DFT results

Crystal	Case	Method	Smallest distance between an silver atom and any copper atom [Å]	Bader partial charge on the Ag solute [e]	Segregation-induced normal expansion of the grain boundary, relative to the undecorated boundary [Å]
Ag at the Σ5 (210)[001] symmetric tilt grain boundary in fcc Cu	substituting for Cu, 7.0 solute atoms per nm²	r2SCAN meta-GGA	2.68	-0.10	0.35